When Hf2 O8 Ti1 Zr1 in I4̄, No. 82 is calculated with PBE (remark: doubtful: it includes the strain energy of another functional's geometry), the formation energy referenced to the I41/a phases of HfZrO₄ and HfTiO₄ is 1.305 meV/atom.